formula	case	theory	remark	ΔE_B(Zn 1s, initial state) with respect to the pristine-film Zn average [eV]	initial-state Zn 1s core-level binding energy shift relative to the same atom in the defect-free structure [eV]
a-Ga-Zn-O (cation ratio Ga:Zn = 1:5)	Zn atom (bonded to 4 O; 2.59 Å from the defect) at interstitial H (charge -1; as a hydroxyl; nearest metals Zn at 2.4 Å, Zn at 2.5 Å, Zn at 2.6 Å, Zn at 2.6 Å and Zn at 2.8 Å)	r²SCAN	not checked against measurements; a learned potential made the glass; it may ionize in a larger cell; metals trap two of the electrons, and in HSE06 such forms are almost never as stable as charge +1; includes a lasting rearrangement of the glass; without the cell's charged background, about 0.2 eV higher per unit of positive charge; with the core hole its sign may differ	-0.20	-0.05
amorphous In-Ga-Zn oxide (In:Ga:Zn = 5:1:6)	Zn atom (bonded to 4 O and 1 H; to 4 O without the defect; 1.72 Å from the defect) at interstitial H (charge -1; as H on metal; nearest metals Zn at 1.6 Å, Zn at 1.7 Å, In at 3.1 Å, In at 3.4 Å and Zn at 3.4 Å)	r²SCAN	not checked against measurements; a learned potential made the glass; usually not the lowest form at this charge; includes a lasting rearrangement of the glass; without the cell's charged background, about 0.2 eV higher per unit of positive charge; with the core hole its sign may differ	0.17	-0.05